Computed values

| formula | symmetry | theory | result |
|---|---|---|---|
| orthorhombic AlN₄TaTi | Imma | r²SCAN | formation energy from the elements -1.41 eV atom⁻¹ |
| trigonal LiN₃Zr₂ | P3̄m1 | HSE06 | theoretical electronic band gap 2.81 eV |
| tetragonal AuNSSi | I4/mmm | r²SCAN+rVV10 | mass per unit volume 8.00 g/cc; decomposition energy ΔE_d (compound minus competing phases) 368 meV per atom; E_coh per atom 4.51 eV atom⁻¹; density of states at the Fermi energy 0.15 per eV per atom |
| trigonal Ca₂CuSe₃ | P3m1 | r²SCAN | mass per unit volume 4.39 g/cc; decomposition energy ΔE_d (compound minus competing phases) 28 meV per atom; E_coh per atom 4.20 eV atom⁻¹; density of states at the Fermi energy 0.24 per eV per atom |